- rhombohedral TiMnSc2O6 in #146: DFT (PBEsol) cell volume per atom 11.1 Å3/atom